Task: estimate the r²SCAN-L result for rhombohedral MgScCuAg$_3$ (space group R3m, rhombohedral).
Answer: average volume per atom 18.2 Å^3/atom

Q: What does DFT (r2SCAN) give for orthorhombic Ca$_2$MgS$_3$ (space group Immm, orthorhombic)?
A: The average volume per atom is 21.3 Å^3/atom.